DFT results

Formula	Symmetry	System	Theory	Substitutional energy [eV]
β′-Mg9Si5	-	zinc substituting for silicon (site 2 of 3), substituted fraction x = 1/10	HSE	0.90
Co4 Hf2 Sc1 Si4	C2/m	titanium substituting for hafnium, substituted fraction x = 1/6	HSE	0.18